Calculated properties

With HSE06@PBE, we obtain for Ga4I7 (R-3m) (using the Ga4Br7 cell parameters) a calculated Eg^dir of 1.510 eV.
With HSE06, we obtain for wurtzite Si0.5Ge0.5 (P63mc) (+3.6% isotropic strain within the (0001) plane) a calculated Eg^dir of 0.437 eV.
With LDA, we obtain for Br5IRb2SnSr (Pmmm) a calculated Eg^dir of 0.970 eV.
Calculations on a two-dimensional structure of ordered SnS0.5Se0.5 with LDA yield a calculated Eg^dir of 1.022 eV.
With GW (G₀W₀@PBE), we obtain for MgS3Zn2 (P3m1) a calculated Eg^dir of 3.775 eV.
Calculations on MoO9W2 (Cmmm) (uniaxially strained by -0.75% along [010]) with PBEsol yield a calculated Eg^dir of 1.002 eV.
With HSE06@PBE, we obtain for AgCsO (I4/mmm) a calculated Eg^dir of 2.905 eV.
Calculations on ordered Cd0.5Hg0.5Br2 (P-4m2) (+2% isotropic strain within the (001) plane) with HSE06 yield a calculated Eg^dir of 2.583 eV.
Calculations on ordered Ge0.5Si0.5O2 (P63) (external pressure of 12 GPa) with SCAN yield a calculated Eg^dir of 5.300 eV.
Calculations on LuYO3 (P3m1) (at 10 GPa) with HSE06@PBE (remark: doubtful) yield a calculated Eg^dir of 6.760 eV.
Calculations on SnO2 (tin(IV) oxide) (P3221) with HSEsol yield a calculated Eg^dir of 3.318 eV. In experiments on SnO2 (P42/mnm), the band gap is 3.47 eV (298 K).
With PBE0, we obtain for Rb2O (dirubidium oxide) (R-3m) (using the Cs2O cell parameters) a calculated Eg^dir of 1.790 eV.